Formula	Space group	Case	Theory	Result	experiment
wurtzite-stannite copper zinc tin sulphide	-	-	HSE06	onset of strong absorption (10 per μm) 2.984 eV; reflectance at 589 nm 20.52 %; refractive index at 589 nm 2.645; extinction coefficient at 589 nm 0.164; refractive index at 193 nm 2.510; extinction coefficient at 193 nm 1.322	Cu2ZnSnS4 (I-4): refractive index 2.817 (at 590.4 nm, 300 K, spectroscopic ellipsometry)
cadmium diarsenide	I4₁22, no. 98	-	r2SCAN+D3(BJ)	onset of strong absorption (10 per μm) 1.871 eV; reflectance at 589 nm 43.33 %; refractive index at 589 nm 4.691; extinction coefficient at 589 nm 0.849; refractive index at 193 nm 1.272; extinction coefficient at 193 nm 2.263	-
NaLiRaSnS₄	I-4, no. 82	-	r2SCAN	onset of strong absorption (10 per μm) 3.592 eV; reflectance at 589 nm 15.51 %; refractive index at 589 nm 2.300; extinction coefficient at 589 nm 0.000; refractive index at 193 nm 2.190; extinction coefficient at 193 nm 1.603	-
V₂MoO₈	Cmm2, no. 35	-	HSE06	onset of strong absorption (10 per μm) 3.486 eV; reflectance at 589 nm 19.05 %; refractive index at 589 nm 2.549; extinction coefficient at 589 nm 0.000; refractive index at 193 nm 1.736; extinction coefficient at 193 nm 1.324	-
AlSCl	R3m, no. 160	+1.6% strain along the [11-20] axis, no transverse cell relaxation	rev-vdW-DF2	onset of strong absorption (10 per μm) 4.699 eV; reflectance at 589 nm 13.46 %; refractive index at 589 nm 2.159; extinction coefficient at 589 nm 0.000; refractive index at 193 nm 2.154; extinction coefficient at 193 nm 1.567	-
CaZrN₂	P4/nmm, no. 129	-	LDA	onset of strong absorption (10 per μm) 2.738 eV; reflectance at 589 nm 25.34 %; refractive index at 589 nm 3.017; extinction coefficient at 589 nm 0.163; refractive index at 193 nm 2.208; extinction coefficient at 193 nm 1.512	-
SbOI	P4/nmm	-	r2SCAN+D4	onset of strong absorption (10 per μm) 2.575 eV; reflectance at 589 nm 29.21 %; refractive index at 589 nm 3.352; extinction coefficient at 589 nm 0.007; refractive index at 193 nm 1.247; extinction coefficient at 193 nm 2.034	-
barium zirconium oxide	I4/mcm, no. 140	shear strain of +6.75% between the [100] and [001] directions	evGW@r2SCAN	onset of strong absorption (10 per μm) 5.961 eV; reflectance at 589 nm 12.47 %; refractive index at 589 nm 2.092; extinction coefficient at 589 nm 0.000; refractive index at 193 nm 2.729; extinction coefficient at 193 nm 0.356	-
4H-ZnS	P63mc	+1% biaxial strain in the (11-20) plane, other dimensions held	evGW@r2SCAN	onset of strong absorption (10 per μm) 5.066 eV; reflectance at 589 nm 15.11 %; refractive index at 589 nm 2.272; extinction coefficient at 589 nm 0.000; refractive index at 193 nm 3.143; extinction coefficient at 193 nm 0.939	unstrained ZnS (phase not stated): refractive index 2.356 (Ag-activated)
O3-NaScO2	R-3m	+6.75% shear strain between [0001] and [1-100]	r2SCAN	onset of strong absorption (10 per μm) 5.252 eV; reflectance at 589 nm 10.44 %; refractive index at 589 nm 1.955; extinction coefficient at 589 nm 0.000; refractive index at 193 nm 2.083; extinction coefficient at 193 nm 0.618	-
BaSrAl4Se4Te4	C222	-	evGW0@r2SCAN	onset of strong absorption (10 per μm) 4.457 eV; reflectance at 589 nm 16.29 %; refractive index at 589 nm 2.353; extinction coefficient at 589 nm 0.000; refractive index at 193 nm 2.815; extinction coefficient at 193 nm 2.011	-
SrBPO5	P3221	on the lattice of BaBPO5	r2SCAN	onset of strong absorption (10 per μm) 7.689 eV; reflectance at 589 nm 5.865 %; refractive index at 589 nm 1.639; extinction coefficient at 589 nm 0.000; refractive index at 193 nm 1.843; extinction coefficient at 193 nm 0.004	-
Rb₂SnH₅F	I4mm, no. 107	+2.25% uniaxial strain parallel to [100]	DD-r2SCANH	onset of strong absorption (10 per μm) 7.007 eV; reflectance at 589 nm 5.326 %; refractive index at 589 nm 1.600; extinction coefficient at 589 nm 0.000; refractive index at 193 nm 1.912; extinction coefficient at 193 nm 0.066	-
Li₄CdN₂	C2/m, no. 12	(0001) biaxial strain, ε = +1.2%	PBEsol	onset of strong absorption (10 per μm) 1.967 eV; reflectance at 589 nm 32.28 %; refractive index at 589 nm 3.477; refractive index at 193 nm 1.511; extinction coefficient at 193 nm 1.235	-
CsRbSn₂O₃	R-3m, no. 166	-	PBEsol	onset of strong absorption (10 per μm) 2.604 eV; reflectance at 589 nm 18.01 %; refractive index at 589 nm 2.426; extinction coefficient at 589 nm 0.312; refractive index at 193 nm 1.646; extinction coefficient at 193 nm 0.666	-
HgPtF₆	R-3, no. 148	-	r2SCAN	onset of strong absorption (10 per μm) 2.894 eV; reflectance at 589 nm 10.97 %; refractive index at 589 nm 1.991; extinction coefficient at 589 nm 0.000; refractive index at 193 nm 1.901; extinction coefficient at 193 nm 1.115	-
Cd₅HgSTe₅	Pmm2, no. 25	-	PBEsol	onset of strong absorption (10 per μm) 1.868 eV; reflectance at 589 nm 32.84 %; refractive index at 589 nm 3.488; extinction coefficient at 589 nm 0.795; refractive index at 193 nm 1.274; extinction coefficient at 193 nm 2.245	-
CaNbVO6	P1	-	r2SCAN	onset of strong absorption (10 per μm) 3.077 eV; refractive index at 589 nm 2.407; extinction coefficient at 589 nm 0.000; refractive index at 193 nm 2.016	-
orthorhombic silicon(IV) sulfide	-	(010) biaxial strain, ε = -4.5%	r2SCAN+D3(BJ)	onset of strong absorption (10 per μm) 4.360 eV; reflectance at 589 nm 14.87 %; refractive index at 589 nm 2.255; extinction coefficient at 589 nm 0.000; refractive index at 193 nm 3.232; extinction coefficient at 193 nm 1.305	-
YAlO₂S	P4mm, no. 99	(001) biaxial strain, ε = -1.2%	TASK	onset of strong absorption (10 per μm) 5.875 eV; reflectance at 589 nm 11.05 %; refractive index at 589 nm 1.996; extinction coefficient at 589 nm 0.000; refractive index at 193 nm 2.638; extinction coefficient at 193 nm 0.355	-
Ag₂HgSiS₄	Pmn2₁, no. 31	-	PBE0	onset of strong absorption (10 per μm) 3.660 eV; reflectance at 589 nm 18.07 %; refractive index at 589 nm 2.479; extinction coefficient at 589 nm 0.000; refractive index at 193 nm 2.616; extinction coefficient at 193 nm 1.301	-
K2LiAlH6	Fm-3m	-	LAK	onset of strong absorption (10 per μm) 5.853 eV; reflectance at 589 nm 8.688 %; refractive index at 589 nm 1.836; extinction coefficient at 589 nm 0.000; refractive index at 193 nm 2.936; extinction coefficient at 193 nm 1.427	-
Sb₂TeO₆	Aea2, no. 41	-	TASK	onset of strong absorption (10 per μm) 3.691 eV; reflectance at 589 nm 15.21 %; refractive index at 589 nm 2.274; extinction coefficient at 589 nm 0.093; refractive index at 193 nm 2.283; extinction coefficient at 193 nm 0.909	-
Be₈CoIrAl₂	P-4m2, no. 115	-	HSE06	onset of strong absorption (10 per μm) 1.434 eV; reflectance at 589 nm 44.28 %; refractive index at 589 nm 4.621; extinction coefficient at 589 nm 1.255; refractive index at 193 nm 2.326; extinction coefficient at 193 nm 2.546	-